Calculations on the reaction O-H* + O-Ta(NMe2)4* → (O)2Ta(NMe2)3* + HNMe2 (later ligand exchange; following O-H* + Ta(NMe2)5 → O-Ta(NMe2)4* + HNMe2; the grafted Ta is bonded to one O of the surface) on Si(100)-2×1 slab with one OH on every dimer atom on one side of the row and one H on every dimer atom on the other (1.18 nm² cell) with r2SCAN+rVV10 (remark: may be largely strain) yield a post-step minus pre-step surface dipole moment per cell (outward positive, any released gas excluded) of -0.17 e Å.
With DD-PBE0 on HSE06 geometries, we obtain for a silver atom occupying a gallium lattice site in α-GaN (charge +1, spin 3/2, about C3v symmetry, nucleus: Ga with 4 N at 1.93 to 1.95 Å, 3.24 Å from the atom with the most spin, mean of 6 alike) (remark: the isotropic part lacks core polarization) a Fermi contact term for ⁶⁹Ga of -23.2 MHz and a dipolar hyperfine coupling T(⁶⁹Ga) (A∥ = A_iso + 2T) of 0.69 MHz.
Calculations on the band of the Si-O stretch of OH bonded to Si (mixed with the motion of the slab's own bonds; the higher in wavenumber of 2 such; 2 modes per cell) at the reacting site after the step O-Ru(C5H5)* + HCOOH → O-Ru(O2CH)* + CpH (earlier: RuCp2 binds at O-H and loses Cp as CpH) on hydroxylated α-cristobalite SiO2(101) (single silanols, 4.9 OH/nm²) (1.6 nm² cell) with DFT-PBEsol (remark: such values missed their lab check in r2SCAN+rVV10; the product may have lower forms) yield an ω_harm (intensity-weighted mean) of 962 1/cm.
With ωB97M-V//ωB97X-D3(BJ), we obtain for the gas-phase dissociation TeMe(OSiMe3)⁺ → TeMe⁺ + OSiMe3 (remark: not checked against measurements) a dissociation energy D_0 of 3.58 eV.
With r2SCAN+rVV10, we obtain for the ligand transfer F* + HBr → Br* + HF, which hands Br to a top Hf atom (originally bonded to 6 F) on HfF4(100) (1.52 nm² cell) a r(Br-Hf) at the TS, bond formed of 2.79 Å, a r(H-F) at the TS, bond formed of 1.33 Å, a r(H-Br) at the TS, bond broken of 1.58 Å, a r(F-Hf) at the TS, bond broken of 2.04 Å and a lower bound on the magnitude of the transition-state imaginary frequency of 364 1/cm.
With r2SCAN on HSE06 geometries, we obtain for a chromium atom occupying a silicon lattice site in Si2N2O (Cmc2_1) (charge -1, spin 3/2, about C1 symmetry, nucleus: Si with 1 O at 1.64 Å and 3 N at 1.69 to 1.74 Å, 2.99 Å from the atom with the most spin) (remark: the isotropic part lacks core polarization) a Si-29 contact hyperfine constant of -10.1 MHz and an anisotropic ²⁹Si hyperfine constant b (A∥ = a + 2b) of -0.69 MHz.
Calculations on HF(aq) with H3O⁺(aq) cleaving the Si-Si bond of SiH(OH)-Si on an edge of a ten-atom silicon cluster capped with H modelling a (100) surface (3 further explicit waters, etchant at 1 mol/L, its parts already together, associative path) with LC-ωPBE-D3(BJ)/SMD//B3LYP-D4 (remark: this method missed its lab check) yield a Gibbs energy change ΔG for forming the prereaction complex from the separated reactants at 25 °C of 16.9 kJ mol⁻¹, a ΔG‡(TS1) vs. separated reactants (Si–F formation + H transfer, 25 °C) of 79.4 kJ mol⁻¹, a free energy of the adduct intermediate relative to the isolated reactants at 25 °C of 77.3 kJ mol⁻¹, a free energy of the second transition state (Si–Si bond breaking, 2 hydrogen transfers) with respect to the isolated reactants at 25 °C of 120.5 kJ mol⁻¹ and a ΔGPC relative to isolated reactants (T = 25 °C) of -57.4 kJ mol⁻¹.
With HSE06 on r2SCAN geometries, we obtain for an O atom (bonded to 2 In and 2 Ga at 1.89 to 2.27 Å) in amorphous indium gallium oxide with an atomic In:Ga ratio of 1:1 (defect-free, quenched sample 5) (remark: such values missed their lab check; a learned potential made the glass) a C_Q (e²qQ/h) of ¹⁷O of -3.21 MHz.